First-principles data

Q: What does r²SCAN with spin-orbit coupling, by independent particles and with the shift to HSE06's gap, at long wavelengths give for Cd17Ge2Te17 [Pmm2] (gap: HSE06, wavelength: 589, thickness: 500)?
A: The static refractive index (independent-particle approximation with spin-orbit coupling) is 2.87 and the static-limit birefringence Δn(0) at the independent-particle level (SOC included) is 0.063.

Q: What does r2SCAN give for Mn5Co6Ge [Immm]?
A: The D_calc is 8.46 g/cc, the energy relative to competing phases is 45 meV atom⁻¹, the cohesive energy is 4.19 eV atom⁻¹ and the DOS(E_F) is 0.52 per eV per atom.

Q: What does r2SCAN give for SnMgO2F2 [Pmma]?
A: The G-modulus is 71 GPa and the Young's modulus is 182 GPa.

Task: estimate the r²SCAN+DMFT at 600 K with a U on the anions, paramagnetic, at long wavelengths result for Ni2O3 [R-3] (double counting: following, bands: r2scan, kelvin: 600, wavelength: 633).
Answer: long-wavelength refractive index from DMFT 3.11

Q: What does phonons at Γ and the response to a field (r²SCAN+U) give for the mercury tungsten oxide Hg3WO4 [C2/c] (temperature: 600, bands: hse06, carriers: holes, doping: 19)?
A: The AMSET input static dielectric constant ε_0 is 23.0 and the effective polar phonon energy is 27 meV.

Q: What does r2SCAN give for rock-salt indium(III) phosphide [Fm-3m]?
A: The heat of formation is -0.10 eV atom⁻¹.
Measurements on InP (F-43m) find a formation enthalpy of -0.46 eV/atom (298 K).

Q: What does r²SCAN+rVV10 give for Cd2Se3S [Pc]?
A: The κ_ph,a (300 K, r2SCAN BTE) is 1.58 W/(m·K), the κ_L along b at room temperature (r2SCAN, phonon BTE) is 1.56 W/(m·K), the c-axis phonon thermal conductivity κ_ph at room temperature (Boltzmann transport equation, r²SCAN meta-GGA) is 1.63 W/(m·K), the MFP below which phonons contribute 50% of κ_lat at room temperature (r²SCAN, BTE) is 28.6 nm, the isotope-pure κ_ph at room temperature, averaged over directions (BTE, r2SCAN) is 1.60 W/(m·K) and the four-phonon contribution to the total scattering rate of heat-carrying phonons at room temperature (BTE, r2SCAN) is 12.1 %.

Task: estimate the HSE06 result for Re2SiO6 [P-31m] (temperature: 300).
Answer: lattice thermal conductivity along the most conductive direction at room temperature from the Boltzmann transport equation with HSE06 67.97 W/(m·K), average isotopically pure lattice thermal conductivity at room temperature (BTE, HSE06) 65.65 W/(m·K), 4-phonon scattering normalised by total scattering for heat-transporting modes at room temperature (phonon Boltzmann equation, HSE06 hybrid DFT) 0.8 %, thermal-conductivity-weighted median phonon mean free path at room temperature from HSE06 BTE calculations 218.9 nm, phonon thermal conductivity along a at room temperature from the BTE with HSE06 force constants 67.97 W/(m·K) and κ_lat along the b axis at room temperature from the phonon Boltzmann equation in HSE06 67.97 W/(m·K)